VSiTe in P4/nmm by r2SCAN+rVV10 -> resistivity times mean free path along worst axis 52.3 ×10⁻¹⁶ Ω m²
PdPt4Cu in P4/mmm by r2SCAN meta-GGA -> resistivity times mean free path along worst axis 8.07 ×10⁻¹⁶ Ω m², spin polarisation of current 6 %
PtAuSn2 in Pmmn by r2SCAN meta-GGA -> resistivity times mean free path along worst axis 22.7 ×10⁻¹⁶ Ω m²
Ca5Rh12Ga7 in R-3m by r2SCAN meta-GGA -> resistivity times mean free path along worst axis 23.7 ×10⁻¹⁶ Ω m²
Y2TaIr4Ga3 in P-4m2 by r2SCAN meta-GGA -> resistivity times mean free path along worst axis 30.5 ×10⁻¹⁶ Ω m²
Sr2LaZn3 in Cmmm by r2SCAN meta-GGA -> resistivity times mean free path along worst axis 38.3 ×10⁻¹⁶ Ω m²
La3Mg4Si4 in Immm by r2SCAN meta-GGA -> resistivity times mean free path along worst axis 34.6 ×10⁻¹⁶ Ω m²
RhIr2Al8 in Immm by r2SCAN meta-GGA -> resistivity times mean free path along worst axis 30.6 ×10⁻¹⁶ Ω m²
BaAu6Zn12 in R-3m by r2SCAN meta-GGA -> resistivity times mean free path along worst axis 18.8 ×10⁻¹⁶ Ω m²
SrAgZn3 in Cmcm by r2SCAN meta-GGA -> resistivity times mean free path along worst axis 23.0 ×10⁻¹⁶ Ω m²
YNi5Sn2 in Immm by r2SCAN meta-GGA -> resistivity times mean free path along worst axis 14.4 ×10⁻¹⁶ Ω m²
Hf5GaSn3 in P63/mcm by r2SCAN meta-GGA -> resistivity times mean free path along worst axis 28.9 ×10⁻¹⁶ Ω m²